DFT results

rhombohedral Zr4MoN5 [#166] by LDA (VWN) -> mean density of states in a window of roughly ±0.2 eV centred on EF 0.460 states/eV per atom
TaSn2S6 [R-3], +2.25% shear strain between [11-20] and [0001] by HSE06 -> mean density of states in a window of roughly ±0.2 eV centred on EF 0.190 states/eV per atom
MnCo2Ni5 [Cmmm] by PBEsol -> mean density of states in a window of roughly ±0.2 eV centred on EF 1.189 states/eV per atom, spin polarisation near the Fermi level -38.97 %, largest on-site spin moment 2.859 Bohr magnetons
Co3B2 [Imma], on the lattice of Ir3B2 by r2SCAN -> mean density of states in a window of roughly ±0.2 eV centred on EF 0.561 states/eV per atom, spin polarisation near the Fermi level -41.82 %, largest on-site spin moment 1.224 Bohr magnetons
tetragonal La2InO2 [#139], under biaxial strain of +1.6% in the (001) plane by rMS-RPBEl (remark: doubtful: the average over energy may be far from the value at the Fermi level itself, and can even change the other way) -> mean density of states in a window of roughly ±0.2 eV centred on EF 0.986 states/eV per atom
tetragonal Pt3HgIn2 [#123] by r2SCAN -> mean density of states in a window of roughly ±0.2 eV centred on EF 0.429 states/eV per atom
MnOsSe2 [P-4m2] by MS0 -> mean density of states in a window of roughly ±0.2 eV centred on EF 0.535 states/eV per atom, average vF 4.309 10⁵ m/s, spin polarisation near the Fermi level 28.76 %, largest on-site spin moment 3.021 Bohr magnetons
tetragonal Nb3Al2 [#127] by r2SCAN -> mean density of states in a window of roughly ±0.2 eV centred on EF 0.372 states/eV per atom